r²SCAN+rVV10 gives NaSCN·2H<sub>2</sub>O [C2/c, #15] an EFG V<sub>zz</sub> (C) of -3.52 ×10²¹ V/m², an electric field gradient asymmetry η at the carbon nucleus of 0.01, an EFG V<sub>zz</sub> (N) of -4.52 ×10²¹ V/m², an electric field gradient asymmetry η at the nitrogen nucleus of 0.03, a magnitude of e²qQ/h at the N site of 2.23 MHz and a N NQR frequency ν<sub>NQR</sub> (highest line) of 1.69 MHz.